Simulation summary

hexagonal Be5Lu (space group P6/mmm); r2SCAN; density 5.52 g/cm³; energy above competing phases 1 meV/atom; cohesive energy 4.06 eV/atom; states at Fermi level 0.23 per eV per atom